First-principles data

Formula	Space group	Method	Reflectance (450 nm) [%]	Reflectance (550 nm) [%]	Reflectance (633 nm) [%]	Reflectance (650 nm) [%]
tetragonal Pt4Ca2LiGe3	P-4m2, tetragonal	r2SCAN meta-GGA	43	52	56	57